With DFT-PBEsol, we obtain for a Bi<sub>Sn</sub> center in orthorhombic Sr<sub>5</sub>Pd<sub>2</sub>Sn (Fmmm, no. 69) (1 in every 4 substituted) a density of electronic states g(E) within roughly 0.4 eV on either side of the Fermi level of 0.610 states/eV per atom.
With TM, we obtain for a Ti<sub>Y</sub> center in tetragonal Y<sub>2</sub>Pt<sub>9</sub>Sb (P4/mmm, no. 123) (1 in every 4 substituted) (remark: doubtful: it includes the strain energy of another functional's geometry) an energy of substitution of 0.51 eV.
Calculations on rhombohedral Be<sub>17</sub>Zr<sub>2</sub> (R-3m, no. 166) with vdW-DF3-opt1 yield a density of electronic states g(E) within roughly 0.4 eV on either side of the Fermi level of 0.164 states/eV per atom.
With r²SCAN+D3(BJ), we obtain for monoclinic ZrHf<sub>2</sub>Se<sub>3</sub>S<sub>3</sub> (Cm, no. 8) (remark: doubtful) a CBM effective mass of 0.58 mₑ.
With DFT-HSE06, we obtain for the (11-20) face of trigonal VHfNbC<sub>3</sub> (P3m1, no. 156) (6.2 Å thick) a calculated energy band gap of 0.00 eV.
Calculations on the (110) face of tetragonal Mn<sub>3</sub>Fe<sub>3</sub>Ni<sub>4</sub> (P4/mmm, no. 123) (5.2 Å thick) with DFT-PBEsol yield a density of electronic states g(E) within roughly 0.2 eV on either side of the Fermi level of 1.012 states/eV per atom, a spin polarization near E<sub>F</sub> of -21.28 % and a largest atomic spin magnetic moment of 3.762 μ_B.
With M06-SX, we obtain for La substituting for Eu in EuHCl (P4/nmm) (1 in 8) a calculated maximum bandgap in the neighbourhood of the Fermi energy of 1.643 eV and a calculated ε(lowest unoccupied) − ε(highest occupied) of 0.000 eV.
With DFT-r2SCAN, we obtain for a neutral V<sub>Ga</sub> center (site 1 of 3) in orthorhombic Co<sub>6</sub>Ga<sub>5</sub>Ge (Cmmm, no. 65) (36-atom supercell, referenced to the pure elements) (remark: doubtful) an E<sub>form</sub> of 1.79 eV.
Calculations on SnHgSe2 (R3m) with DFT (LDA) (remark: doubtful: it includes the strain energy of another functional's geometry) yield a formation energy per atom of -0.16 eV per atom.
With HSE03, we obtain for the (100) face of tetragonal CaAg<sub>2</sub>GeSi (I4mm, no. 107) (4.3 Å thick) a work function of 3.67 eV.
With DFT-PBEsol, we obtain for the (110) surface of USb (Pm-3m) (7.8 Å film) a magnetization M of 1.49 Bohr magnetons per atom.
Calculations on a neutral V<sub>Ba</sub> center (site 1 of 2) in trigonal Ba<sub>3</sub>Hf<sub>2</sub>ZrO<sub>9</sub> (P-3m1, no. 164) (45-atom supercell, referenced to the pure elements) with SevenNet-0 (machine-learned potential) yield an E<sub>form</sub> of 7.65 eV.
With DFT-PBEsol, we obtain for the (11-20) face of rhombohedral CoPtNi<sub>3</sub> (R3m, no. 160) (7.7 Å thick) a calculated energy band gap of 0.00 eV.
With DFT-PBEsol, we obtain for the (010) face of orthorhombic Cd<sub>4</sub>ZnS<sub>4</sub>Se (Imm2, no. 44) (8.1 Å thick) an E<sub>vac</sub> − E<sub>VBM</sub> of 5.81 eV.
Calculations on rhombohedral LuBiO<sub>3</sub> (R3c, no. 161) with DFT-HSE06 yield a cell parameter a of 5.993 Å and a unit-cell edge length c of 15.15 Å.
Calculations on a two-dimensional structure of MnTeMoO<sub>6</sub> with DFT-r2SCAN yield an E<sub>vac</sub> − E<sub>VBM</sub> of 6.44 eV.
With DFT-HSE06, we obtain for the (100) face of tetragonal Be<sub>4</sub>B (P4/nmm, no. 129) (10.0 Å thick) a calculated energy band gap of 0.00 eV.
Calculations on a (10-10) surface slab of YNb<sub>2</sub>B<sub>6</sub> (~14 Å thick ({11-20} of the parent hexagonal lattice), outermost Nb replaced by V) with HISS yield a work function of 5.77 eV.
As measured, bulk Sc2Se3 (Fddd) has a band gap of 2.13 eV. Calculations on the (001) surface of Sc2Se3 (Fddd) (22.8 Å film) with DFT-HSE06 yield a calculated energy band gap of 1.62 eV.
Calculations on a neutral H<sub>i</sub> center in orthorhombic TaPt<sub>2</sub> (Immm, no. 71) (calculated in a cell of 27 atoms) with r²SCAN+SOC yield a density of electronic states g(E) within roughly 0.4 eV on either side of the Fermi level of 0.479 states/eV per atom.
Calculations on the (10-10) surface of CaAg2Ga (R-3m) (5.2 Å film) with DFT-r2SCAN yield a mean nearest-neighbour distance of 2.776 Å, a film thickness (nucleus to nucleus) of 3.588 Å and a shortest interatomic distance d<sub>min</sub> of 2.604 Å.
With DFT-PBEsol, we obtain for the (110) face of tetragonal MgY<sub>5</sub>Sc<sub>4</sub> (P4/mmm, no. 123) (4.9 Å thick) a mean nearest-neighbour distance of 3.105 Å, a film thickness (nucleus to nucleus) of 2.500 Å and a shortest interatomic distance d<sub>min</sub> of 3.044 Å.
With optB88-vdW, we obtain for tetragonal SrAg<sub>6</sub>As<sub>2</sub> (P4/mmm, no. 123) a density of electronic states g(E) within roughly 0.4 eV on either side of the Fermi level of 0.318 states/eV per atom.
Calculations on orthorhombic NbNiPt (Pmmn, no. 59) with optB88-vdW (remark: doubtful: it includes the strain energy of another functional's geometry) yield a formation energy per atom of -0.48 eV per atom.